r2SCAN meta-GGA gives TaMoTe$_{4}$ (Pm) a density of states within about 0.2 eV of the Fermi level of 0.524 states/eV per atom.
vdW-DF predicts that CoPtNi$_{2}$ (P4mm) has a density of states within about 0.2 eV of the Fermi level of 1.323 states/eV per atom, a mean Fermi velocity of 2.753 10⁵ m/s, a spin polarisation near the Fermi level of -70.17 % and a largest spin moment on one atom of 1.757 μB.
r2SCAN meta-GGA predicts that CdMnO$_{2}$ (R$\bar{3}$m) (at p = 15 GPa) (remark: doubtful) has a density of states within about 0.2 eV of the Fermi level of 0.070 states/eV per atom and a spin polarisation near the Fermi level of 87.52 %.
PBE+rVV10L gives Co$_{4}$HfZrSi$_{4}$ (C2/m) (-2.4% (001) biaxial strain) a density of states within about 0.2 eV of the Fermi level of 0.525 states/eV per atom.
r2SCAN meta-GGA predicts that Ga2NP (R3m) (on the lattice of Al2NP) has a density of states within about 0.2 eV of the Fermi level of 0.060 states/eV per atom.
DFT-LDA gives beta-niobium subnitride (+2.4% (0001) biaxial strain) a density of states within about 0.2 eV of the Fermi level of 0.418 states/eV per atom.
r2SCAN meta-GGA gives ordered TiSi$_{0.5}$Ge$_{0.5}$ (P2/m) (+1.5% (001) biaxial strain) a density of states within about 0.2 eV of the Fermi level of 0.500 states/eV per atom.
revPBE gives a sheet of TaS2 a density of states within about 0.2 eV of the Fermi level of 0.758 states/eV per atom.
SCAN gives fluorite-type AuIn$_{2}$ a density of states within about 0.2 eV of the Fermi level of 0.293 states/eV per atom and a mean Fermi velocity of 12.59 10⁵ m/s.
GGA-PBE gives Nb$_{2}$CN (P$\bar{3}$m1) a density of states within about 0.2 eV of the Fermi level of 0.433 states/eV per atom.
DFT-LDA gives Li$_{2}$InSb (P4/mmm) (+0.8% (001) biaxial strain) a density of states within about 0.2 eV of the Fermi level of 0.294 states/eV per atom and a mean Fermi velocity of 9.887 10⁵ m/s.
GGA-PBE predicts that WMo$_{6}$ (Fmmm) (+0.75% (001) biaxial strain) has a density of states within about 0.2 eV of the Fermi level of 0.559 states/eV per atom.
DFT-LDA predicts that GeSi4C4Sn (P3m1) (at 6 GPa) has a density of states within about 0.2 eV of the Fermi level of 0.194 states/eV per atom.
SCAN gives B2 RuZr (Pm-3m) a density of states within about 0.2 eV of the Fermi level of 0.241 states/eV per atom and a mean Fermi velocity of 6.839 10⁵ m/s.
revTPSS predicts that CeRhHg$_{2}$In$_{3}$ (P$\bar{4}$m2) has a density of states within about 0.2 eV of the Fermi level of 0.943 states/eV per atom, a spin polarisation near the Fermi level of 54.25 % and a largest spin moment on one atom of 0.737 μB.
PBE+D3(BJ) gives NbWS$_{4}$ (P$\bar{6}$m2) (+3% (0001) biaxial strain) a density of states within about 0.2 eV of the Fermi level of 0.462 states/eV per atom, an energy relative to the unstrained cell of 25.40 meV/atom and a mean in-plane stress, positive in tension of 7.385 GPa.
GGA-PBEsol predicts that VWTaC$_{3}$ (P3m1) has a density of states within about 0.2 eV of the Fermi level of 0.478 states/eV per atom.
GGA-PBE predicts that AgCu$_{5}$Sn$_{2}$ (Pm) (+1% (001) biaxial strain) has a density of states within about 0.2 eV of the Fermi level of 0.269 states/eV per atom.
rev-vdW-DF2 predicts that cubic BaMoO$_{3}$ (biaxially strained by +2% in the (110) plane, cell otherwise fixed) (remark: doubtful: the k-mesh, or the interpolation on it, may be too coarse) has a density of states within about 0.2 eV of the Fermi level of 0.421 states/eV per atom.
DFT-LDA predicts that Ti$_{3}$MoSi$_{3}$Ge (Pmm2) (+0.8% (100) biaxial strain) has a density of states within about 0.2 eV of the Fermi level of 0.617 states/eV per atom.
optB86b-vdW predicts that antifluorite dimagnesium stannide has a density of states within about 0.2 eV of the Fermi level of 0.081 states/eV per atom.
GGA-PBEsol gives CrCoAs (P4/nmm) (biaxially strained by +4.5% in the (001) plane, cell otherwise fixed) a density of states within about 0.2 eV of the Fermi level of 1.133 states/eV per atom, a spin polarisation near the Fermi level of 55.27 % and a largest spin moment on one atom of 2.370 μB.
DFT-LDA predicts that Sc$_{2}$WN$_{2}$O$_{2}$ (P$\bar{6}$m2) has a density of states within about 0.2 eV of the Fermi level of 0.343 states/eV per atom.
r2SCAN meta-GGA gives Cu$_{4}$In$_{3}$Sn (Pmm2) a density of states within about 0.2 eV of the Fermi level of 0.308 states/eV per atom.